InGaZnO4 quenched into the amorphous state at 3 K ps⁻¹, O atom (bonded to 2 Ga and 1 Zn; 3.13 Å from the defect) at an O vacancy (charge +2; the missing O was bonded to 1 In, 1 Ga and 2 Zn; nearest metals Zn at 2.1 Å, In at 2.2 Å, Zn at 2.3 Å, Ga at 2.6 Å and Ga at 3.6 Å)
functional: HSE06 on r2SCAN geometries
remark: such values missed their lab check; a learned potential made the glass; includes a lasting rearrangement of the glass
quadrupole coupling C_Q of ¹⁷O: 6.48 MHz